Calculated properties

the gas-phase dissociation Al(OAc)2 → Al(OAc) + OAc was studied in B2GP-PLYP-D3(BJ)//ωB97X-D3(BJ) (remark: not checked against measurements), where its bond dissociation energy at 0 K equals 3.87 eV.

The reaction [C6H6N]* + HfCl4 → Cl* + [C6H6N]HfCl3 at a full inhibitor layer of aniline (bound by aniline → C6H6N* + ½ H2; 4.5 per nm²) on bare TiN(100) (1.78 nm² cell) was studied in optB88-vdW//r2SCAN+rVV10 (remark: not checked against measurements; other bonds change too), where its reaction energy (from the separated reactants to the separated products) equals 1.41 eV.

the gas-phase dissociative electron attachment e⁻ + Ga(hfac) → Ga + hfac⁻ (hfac: hexafluoroacetylacetonato) was studied in r2SCAN-D4//ωB97X-D3(BJ) (remark: not checked against measurements), where its thermochemical threshold energy at 0 K equals 0.59 eV.

H randomly substituted for N in dimolybdenum nitride (Mo$_2$N) in I4$_1$/amd, no. 141 (19% of N sites, equivalent to 6.2 per 100 total lattice sites) was studied in LDA on PBEsol geometries (remark: the perfect host distorts too; even the perfect host changes shape in PBEsol, so it may not keep this structure), where its density of states at the Fermi level equals 0.53 states/(eV atom).

Within r2SCAN+rVV10, Pca2₁ Hf$_{0.5}$Zr$_{0.5}$O$_2$ with Ga on 6.25% and Ta on 6.25% of the cation sites (cell and ions relaxed to zero stress, single Hf$_{14}$Zr$_{14}$Ga$_2$Ta$_2$O$_{64}$ SQS cell) is found to have a mean Bader charge of Ga of 2.02 e, a mean Bader charge of Hf of 2.73 e, a mean Bader charge of Zr of 2.69 e, a mean Bader charge of Ta of 3.04 e and a mean Bader charge of O of -1.34 e.

Within LC-ωPBE-D3(BJ)/SMD//B3LYP-D4, the aqueous reaction HOOCCOOH + Zn(OH)(OGa(OH)2(H2O))(H2O)2 → Ga(OH)2(OC(O)(C(O)(OH)))(H2O) + Zn(OH)2(H2O)2 (undissociated molecules at 1 mol/L in pure water, no explicit solvent) (remark: checked against only a few measurements) is found to have a Gibbs energy of reaction at 25 °C of 42.9 kJ/mol.

solid In(C14H26N3)(Me)2 (C14H26N3 has SMILES CC(C)(C)NCc1ccc(CNC(C)(C)C)[n-]1) (molecular solid, space group: P$\bar{1}$, formula units per primitive cell: 2, packing: hypothetical, from the Al analog) was studied in r2SCAN-D4//rev-vdW-DF2 (remark: the same calculation in rev-vdW-DF2 missed its lab check on differences between like compounds; the real compound may be bridged, and far less volatile), where its static sublimation energy (no vibrations) equals 133.6 kJ/mol, its sublimation enthalpy at 298 K (estimated as the static energy minus 2RT) equals 128.7 kJ/mol and its D4 dispersion part of the static sublimation energy equals 77.6 kJ/mol.

Within r2SCAN+rVV10, a cluster of 6 Ru atoms on a WSe$_2$ monolayer (energetically preferred 3D or upright adsorption geometry) (remark: its magnetic state differs between methods) is found to have a shortest Ru-Ru distance within the cluster of 2.48 Å, a shortest distance to a surface Se atom of 2.33 Å, a net Bader charge on the cluster of 0.43 e, a net Hirshfeld spin moment on the cluster of 9.3 μB and an adhesion energy against the free cluster frozen in this shape (positive if bound) of 4.48 eV.

The recoil ejection of Cl from the surface of α-quartz SiO2(0001) with 9.7 geminal silanols per nm², then modified (OH replaced by Cl: 0.7 per nm²) (outermost Cl coordinated to 1 Si of the surface, one run after a 6.31 eV kick straight out along the normal, lateral cell area 1.44 nm², 0 K) was studied in r2SCAN molecular dynamics, where its rise of the Cl (at 8.8 fs) equals 0.50 Å, its rise of the Cl (at 19.3 fs) equals 1.03 Å, its rise of the Cl (at 31.3 fs) equals 1.53 Å, its rise of the Cl (at 46.3 fs) equals 2.03 Å, its rise of the Cl (at 64.3 fs) equals 2.53 Å and its rise of the Cl (at 85.3 fs) equals 3.02 Å.

Within HSE06, H_i in a-In-Zn-O (In:Zn = 1:5) (4-site average, 2 Zn around the site) (remark: a learned potential made the glass; not checked against measurements; a larger cell would probably lower r2SCAN's barrier at most sites) is found to have a lowest single-hop barrier (charge -1, from H on metal to a hydroxyl) of 1.11 eV.

Within LAK with a full core hole on r2SCAN geometries, an O atom (neighbours Ga at 1.88 Å (which has 4 O), In at 2.05 Å (5 O), In at 2.06 Å (5 O); 2.43 Å from the defect) at an O vacancy (charge 0; the missing O was bonded to 3 In and 1 Zn; nearest metals Zn at 1.8 Å, In at 2.1 Å, In at 2.6 Å, In at 2.7 Å and Ga at 3.1 Å) in In-Ga-Zn oxide (amorphous, 4:2:3 metal atomic ratio) (1 eV broadening applied, energy calibrant: measured ZnO peak) (remark: such values missed their lab check; a learned potential made the glass) is found to have a peak energy of the O K-edge absorption (5th of 5 peaks) of 543.0 eV.

gaseous La(OH)3⁻ (doublet, anion of: trihydroxolanthanum) was studied in ωB97X-D3(BJ), where its zero-point energy equals 0.946 eV, its lowest harmonic wavenumber equals 108 cm-1 and its highest harmonic wavenumber equals 3994 cm-1.

Ge–H bond cleavage in the germanium cluster model GeH(GeH$_3$)$_2$-H by OH⁻ in aqueous solution (4 extra explicit H2O, [etchant] = 1 M, direct route, no adduct) was studied in ωB97M-V/C-PCM//B3LYP-D4 (remark: this method missed its lab check; no saddle was found, so a constrained structure stands in for it), where its Gibbs energy of the first transition state relative to the separated reactants (Ge-O forms and Ge-H breaks, 25 °C) equals 125.2 kJ/mol.

Within transition-state theory on ωB97M-V//PBE0-D3(BJ), the gas-phase reaction SiEtCl3 → SiHCl3 + C2H4 (remark: not checked against measurements) is found to have a log10 of the high-pressure rate constant in s⁻¹ (200 °C) of -26.4, a log10 of the high-pressure rate constant in s⁻¹ (300 °C) of -19.6 and a log10 of the high-pressure rate constant in s⁻¹ (400 °C) of -14.8.

the gas-phase dissociation PH2(iPr) → PH(iPr) + H was studied in CCSD(T)//ωB97X-D3(BJ) (remark: not checked against measurements), where its bond dissociation energy at 0 K equals 3.44 eV.

Within LAK on r2SCAN geometries, a Zn atom (bonded to 4 O; 4.00 Å from the defect) at an O vacancy holding one H (charge -1; as H on metal; the missing O was bonded to 4 In; nearest metals In at 1.9 Å, In at 2.1 Å, In at 2.3 Å, In at 2.6 Å and Zn at 3.1 Å) in In-Zn-O in the amorphous phase (In:Zn at. ratio 1:1) (remark: such values missed their lab check; a learned potential made the glass; it may ionize in a larger cell; metals trap two of the electrons, and in HSE06 such forms are almost never as stable as charge +1) is found to have a quadrupole coupling C_Q of ⁶⁷Zn of 25.5 MHz.